1. supported Ag_4 cluster on bare RuAl(110), most stable flat-lying geometry: PBEsol r_min(Ag-Ag) within the cluster 2.84 angstrom, shortest adsorbate–Al(surface) distance 2.60 angstrom, sum of the Bader charges of the cluster atoms -0.87 e, cluster net spin magnetic moment from Hirshfeld analysis 0.0 Bohr magnetons, E_adh, frozen free-cluster reference (positive = bound) 7.11 eV